Computed values

| Crystal | Symmetry | Theory | Result |
|---|---|---|---|
| ScNpTiO6 | #102 | r2SCAN | μ_Np 1.81 Bohr magnetons |
| NaPuSeS | R3m | r2SCAN | μ_Pu 4.76 Bohr magnetons; μ_Se -0.07 Bohr magnetons; μ_S -0.06 Bohr magnetons |
| Sc6Ag2CO | Fm-3m | r2SCAN | μ_Sc 0.14 Bohr magnetons; μ_Ag 0.08 Bohr magnetons; μ_C -0.05 Bohr magnetons |
| Rh2AuIn | #225 | r2SCAN | μ_Rh 0.35 Bohr magnetons; μ_Au 0.04 Bohr magnetons |